Computed values

Formula & Space group & System & Functional & Remark & Result \\
\hline
GaAs & #216 & substitutional Sn on the Ga site at the Ga core of the undissociated 60° dislocation, Burgers vector 1/2⟨110⟩, line along ⟨110⟩, glide plane (111), core structure: glide set, with a 5/7 ring and a single period, one defect per 16.0 Å of line & r2SCAN & - & shortest interatomic distance to Sn at the core in charge state -1 2.57 Å; Löwdin atomic charge of Sn at the dislocation core (defect charge state -1) 0.26 e; core-centre distance of the minimum-energy site, charge -1 0.9 Å; excess Voronoi volume, in the undecorated dislocation core, of the lowest-energy site for defect charge -1 16.6 % \\
Pt & #225 & Sn_Pt at the 60° 1/2⟨110⟩ dislocation, Burgers vector 1/2⟨110⟩, line along ⟨110⟩, glide plane (111), one defect per 8.3 Å of line & PBEsol & - & Sn nearest-neighbour distance in bulk 2.77 Å; Löwdin charge of Sn in the bulk -0.20 e \\
interstitial Sn in 42% H a-SiC:H & - & charge +2, mean over cells' lowest sites & r2SCAN & this method missed its lab check; the glass is a bond-switching model & shortest interatomic distance from Sn 2.18 Å \\
C & #227 & Sn substituting for C at the 30° Shockley partial, Burgers vector 1/6⟨112⟩, line along ⟨110⟩, glide plane (111), core structure: glide set, with its core atoms paired along the line, one defect per 10.1 Å of line & r2SCAN & - & shortest interatomic distance to Sn at the core in charge state 0 1.90 Å; Löwdin atomic charge of Sn at the dislocation core (defect charge state 0) 1.35 e; core-centre distance of the minimum-energy site, charge 0 1.7 Å; excess Voronoi volume, in the undecorated dislocation core, of the lowest-energy site for defect charge 0 8.4 % \\